DFT results

Compound	Space group	System	Theory	Calculated band gap [eV]
ordered MnP0.25As0.75	Pm	+3.6% uniaxial deformation along [001], cell otherwise fixed	PBEsol	0.00
C2NiTb	Amm2	-	PBEsol+U	0.00